Simulation summary

[r2SCAN meta-GGA] Y₅Bi₃O₁₂ (No. 199): density = 6.67 g/cm³, energy above competing phases = 57 meV/atom, cohesive energy = 5.94 eV/atom
[r2SCAN meta-GGA] Ba₃MoN₃ (No. 176): density = 5.31 g/cm³, energy above competing phases = 20 meV/atom, cohesive energy = 4.64 eV/atom, states at Fermi level = 0.13 per eV per atom